Calculated properties

Within r2SCAN meta-GGA, Ag1 As1 Pb1 S3 (P2_1/c) is found to have an electron DOS effective mass of 1.0 m_0, an effective density of states at the conduction band edge at 300 K of 2.7e+19 cm⁻³, an energy difference between the first and second conduction bands of 0.18 eV, an effective mass of a hole (m*h) of 1.6 m_0, a hole density-of-states effective mass of 3.2 m_0 and an effective DOS Nv (T = 300 K) of 1.4e+20 cm⁻³.
Within r²SCAN+rVV10, Cd2 S1 Se1 (I-42d) is found to have an electron DOS effective mass of 0.12 m_0, an effective density of states at the conduction band edge at 300 K of 1.1e+18 cm⁻³, an energy difference between the first and second conduction bands of 2.23 eV, an effective mass of a hole (m*h) of 0.82 m_0, a hole density-of-states effective mass of 1.5 m_0 and an effective DOS Nv (T = 300 K) of 4.7e+19 cm⁻³.
Ba4 Np1 O12 Zr3 (Im-3m) was studied in r2SCAN meta-GGA, where its electron DOS effective mass equals 8.7 m_0, its effective density of states at the conduction band edge at 300 K equals 6.4e+20 cm⁻³, its energy separation to the next conduction band of the same spin equals 0.00 eV, its effective mass of a hole (m*h) equals 35 m_0, its hole density-of-states effective mass equals 15 m_0 and its effective DOS Nv (T = 300 K) equals 1.5e+21 cm⁻³.
NaCuMg2F8 (Cmmm) was studied in r2SCAN meta-GGA, where its electron DOS effective mass equals 25 m_0, its effective density of states at the conduction band edge at 300 K equals 3.2e+21 cm⁻³, its energy separation to the next conduction band of the same spin equals 0.35 eV, its effective mass of a hole (m*h) equals 9.4 m_0, its hole density-of-states effective mass equals 13 m_0 and its effective DOS Nv (T = 300 K) equals 1.1e+21 cm⁻³.